DFT results

B-doped 4H-SiC (N_B = 10^18.5 cm⁻³, T_growth = 1500 °C, anion share = 1) by our DFT code (r²SCAN) (remark: in holes, at the solubility limit) => log₁₀(doping limit/cm⁻³) 18.01
WS2 grown at 1100 °C (anion share 1) with Nb at a doping level of 10^20.6 cm⁻³ by HSE06 defect energies with mass action (remark: in holes, at the solubility limit) => log₁₀(doping limit/cm⁻³) 20.50
magnesium-doped CuScO2 with a dopant concentration of 10^19.85 cm⁻³, grown at 835 °C and a hydrogen partial pressure of 10^0 bar with anion and copper shares of 1 and 0 respectively by VASP (PBEsol with hybrid band edges) (remark: hydrogen from H2 or its compound with the anion, whichever gives it the lower chemical potential; in holes, at the solubility limit) => log₁₀(doping limit/cm⁻³) 17.44
ZnTe, doped with 10^17.5 cm⁻³ P and 10^17 cm⁻³ Cl, grown at 450 °C with anion share 0.3 by VASP (PBEsol with hybrid band edges) (remark: in holes, at the solubility limit) => log₁₀(doping limit/cm⁻³) 17.31
SnS, doped with 10^19.7 cm⁻³ Na, grown at 400 °C with anion share 1 by HSE (33% exact exchange) defect energies in mass action (remark: in holes, at the solubility limit) => log₁₀(doping limit/cm⁻³) 19.45
10^20.45 cm⁻³ Ga-doped Ge after growth at 600 °C in 10^−4 bar of hydrogen followed by an anneal at 600 °C by VASP (PBEsol with hybrid band edges) (remark: in holes, at the solubility limit) => log₁₀(doping limit/cm⁻³) 20.39
GaP–GaAs alloy (20% GaAs) doped with Zn to 10^19.3 cm⁻³ and grown at 1000 °C at anion share 0.48 by VASP (PBEsol with hybrid band edges) (remark: in holes, at the solubility limit) => log₁₀(doping limit/cm⁻³) 19.63
carbon-doped GaP with a dopant concentration of 10^17.7 cm⁻³, annealed at 500 °C after growth at 700 °C, an anion share of 0.2 and a hydrogen pressure of 10^−2 bar by VASP (PBEsol with hybrid band edges) (remark: in holes, at the solubility limit) => log₁₀(doping limit/cm⁻³) 14.15
crystal of GaAs with beryllium doping of 10^19.25 per cm³, thermally annealed at 550 °C following 550 °C growth at anion share 0.52 under hydrogen at 10^−1 bar by VASP (PBEsol with hybrid band edges) (remark: in holes, at the solubility limit) => log₁₀(doping limit/cm⁻³) 19.44
GaAs grown at 900 °C (anion share 0.65) with Zn at a doping level of 10^20.45 cm⁻³ by our DFT code (r²SCAN) (remark: in holes, at the solubility limit) => log₁₀(doping limit/cm⁻³) 20.73
GaP–GaAs alloy (10% GaAs) doped with Be to 10^19.1 cm⁻³ and grown at 1000 °C at anion share 0.45 by our DFT code (r²SCAN) (remark: in holes, at the solubility limit) => log₁₀(doping limit/cm⁻³) 20.34
ZnTe with 32% MgTe, doped with 10^17.3 cm⁻³ Li, grown at 600 °C with anion share 1 by VASP (PBEsol) (remark: in holes, at the solubility limit) => log₁₀(doping limit/cm⁻³) 19.61
MoSe2 grown at 600 °C (anion share 0) with Nb at a doping level of 10^19.6 cm⁻³ by our DFT code (r²SCAN) (remark: in holes, at the solubility limit) => log₁₀(doping limit/cm⁻³) 20.05
ZnTe–CdTe alloy (40% CdTe) doped with Li to 10^17.25 cm⁻³ and grown at 620 °C at anion share 1 by our DFT code (r²SCAN) (remark: in holes, at the solubility limit) => log₁₀(doping limit/cm⁻³) 20.09
SnO:Na,Pb ([Na] = 10^19.56 cm⁻³, [Pb] = 10^19.4 cm⁻³) grown at 300 °C with anion share 1 by our DFT code (r²SCAN) (remark: in holes, at the solubility limit) => log₁₀(doping limit/cm⁻³) 19.42
ZnTe grown at 700 °C (anion share 0.5) with As at a doping level of 10^16.9 cm⁻³ by our DFT code (r²SCAN) (remark: in holes, at the solubility limit) => log₁₀(doping limit/cm⁻³) 19.79
MoS2 incorporating 25% WS2 and 10^18.5 tantalum atoms per cm³, grown at 1100 °C with anion share 0.6 under a hydrogen pressure of 10^−4 bar and subsequently heat-treated at 675 °C by our DFT code (r²SCAN) (remark: hydrogen from H2 or its compound with the anion, whichever gives it the lower chemical potential; in holes, at the solubility limit) => log₁₀(doping limit/cm⁻³) 20.86
InAs, doped with 10^18.85 cm⁻³ Be, grown at 900 °C with anion share 0.54 by VASP (PBEsol) (remark: in holes, at the solubility limit) => log₁₀(doping limit/cm⁻³) 20.26
GaSb grown at 600 °C (anion share 0.5) with Sn at a doping level of 10^17.4 cm⁻³ by VASP (PBEsol with hybrid band edges) (remark: in holes, at the solubility limit) => log₁₀(doping limit/cm⁻³) 19.37
CdTe grown at 800 °C (anion share 0.2) with Na at a doping level of 10^16.65 cm⁻³ by our DFT code (r²SCAN) (remark: in holes, at the solubility limit) => log₁₀(doping limit/cm⁻³) 17.43
MoTe2, doped with 10^18.5 cm⁻³ Nb, grown at 650 °C with anion share 0.3 by VASP (PBEsol) (remark: in holes, at the solubility limit) => log₁₀(doping limit/cm⁻³) 21.05
ZnTe–CdTe alloy (20% CdTe) doped with Li to 10^18.9 cm⁻³ and grown at 950 °C at anion share 1 by VASP (PBEsol) (remark: in holes, at the solubility limit) => log₁₀(doping limit/cm⁻³) 20.12
ZnTe with 10% CdTe, doped with 10^20 cm⁻³ P, grown at 650 °C with anion share 0 and 10^−1 bar of hydrogen, annealed at 400 °C by VASP (PBEsol) (remark: in holes, at the solubility limit) => log₁₀(doping limit/cm⁻³) 19.90
BP grown at 975 °C (anion share 0.5) with Be at a doping level of 10^19 cm⁻³ by our DFT code (r²SCAN) (remark: in holes, at the solubility limit) => log₁₀(doping limit/cm⁻³) 18.62